V(C₂H₅)Cl₃···Zn(C₂H₅)Cl product complex formed by gas-phase ligand exchange between VCl₄ and Zn(C₂H₅)₂, spin doublet
functional: ωB97X-D3(BJ)
entropy relative to the separated reactants at 298 K and 1 bar: -175.8 J/(mol K)
vanadium–carbon interatomic distance for the additional bond joining the reactants: 2.44 angstrom
V-C MBO (additional reactant–reactant bond): 0.24
vanadium–hydrogen interatomic distance for the additional bond joining the reactants: 2.05 angstrom
V-H MBO (additional reactant–reactant bond): 0.19
Cl···Zn separation in the shorter of the additional bonds joining the reactants: 2.49 angstrom

In₂O₃ (amorphous), one He atom, at one cell's bottleneck, in a ring of 3 In and 3 O atoms, centred 1.84 Å from the nearest atom of the undisturbed glass, closest contact He to O 1.99 Å, at the transition state
functional: r²SCAN+rVV10
remark: a learned potential made the glass; bonds of the glass change
harmonic vibrational frequency of the guest's highest mode with the glass atoms frozen: 810 1/cm
harmonic wavenumber ν̃ of the 2nd highest guest mode in a rigid glass matrix: 780 1/cm

Ga7AlAs8 (space group F-43m), interstitial Mo, an ordered alloy
functional: HSE
remark: a lower state may be missing; unreliable, as a larger cell changes the relaxation energy greatly; this method missed its lab check on levels
reorganisation energy λ for hole capture by a centre of charge 0: 0.16 eV
mean phonon energy ħω for hole capture at q = 0: 24 meV

non-crystalline In-Zn oxide of metal composition In:Zn = 2:1, O atom (bonded to 3 In; 3.74 Å from the defect) at an O vacancy (charge 0; the missing O was bonded to 3 In; nearest metals In at 1.7 Å, In at 2.3 Å, In at 2.5 Å, In at 3.0 Å and In at 3.2 Å)
functional: HSE06 on r²SCAN geometries
remark: such values missed their lab check; a learned potential made the glass; the structure isn't a minimum in HSE06
C_Q(¹⁷O): 6.04 MHz